{"compound": "In2AlScO6", "space_group": "R3, no. 146", "method": "DFT-r2SCAN", "remark": "doubtful: it includes the strain energy of another functional's geometry", "ΔE_mix vs. R3 ScIn3O6 and R3 ScAl3O6 [meV atom⁻¹]": 33.91}